Calculations on Mn28Ni [I-43m] with DFT-r2SCAN yield a shear modulus μ of 50 GPa and an elastic modulus of 123 GPa.
Calculations on orthorhombic Gd2TiO5 with r²SCAN+U yield a shear modulus μ of 67 GPa and an elastic modulus of 173 GPa.
With DFT-r2SCAN, we obtain for Pd7AgAs2 [I4/mmm] a shear modulus μ of 39 GPa and an elastic modulus of 107 GPa.
Calculations on LaPd3O4 [Pm-3n] with DFT-r2SCAN yield a shear modulus μ of 45 GPa and an elastic modulus of 126 GPa.
Calculations on Er4GeTe3 [Cmmm] with r²SCAN+rVV10 yield a shear modulus μ of 42 GPa and an elastic modulus of 106 GPa.
Calculations on NbFeAl [Cmcm] with DFT-r2SCAN yield a shear modulus μ of 88 GPa and an elastic modulus of 222 GPa.
Calculations on Cu2PSe3 [Pnnm] with r²SCAN+rVV10 yield a shear modulus μ of 24 GPa and an elastic modulus of 62 GPa.
Calculations on Rh4Zn3Al [I4/mmm] with DFT-r2SCAN yield a shear modulus μ of 95 GPa and an elastic modulus of 246 GPa.